Calculated properties

ZnCs2SeSO6 (R-3m), biaxially strained by +1% in the (0001) plane by LDA → strain energy per atom 1.687 meV per atom, mean in-plane stress (negative in compression) 1.678 GPa
GeBiSbTe4, freestanding sheet, in-plane εxx = εyy = -1% by HSE06 (remark: doubtful: it includes the strain energy of another functional's geometry) → strain energy per atom -1.947 meV per atom
Ba2BiTaO6 (R-3), +2% uniaxial strain along [0001], other dimensions held by PBEsol → strain energy per atom 3.176 meV per atom, σ (uniaxial, tension positive) 3.492 GPa
Hg5S4Te (I-4m2), biaxially strained by +1% in the (100) plane by MACE-MPA-0 (machine-learned potential) → strain energy per atom 1.339 meV per atom, mean in-plane stress (negative in compression) 0.738 GPa